## MnHfSr2O6 (space group P4/mmm)
PET-OMat-S (machine-learned potential) results
remark: not the ground state
shear modulus (Hill average): 94.80 GPa
Young's modulus (Hill average): 233.0 GPa
elastic constant C11: 287.7 GPa
elastic constant C12: 71.77 GPa
elastic constant C13: 65.49 GPa
elastic constant C33: 308.6 GPa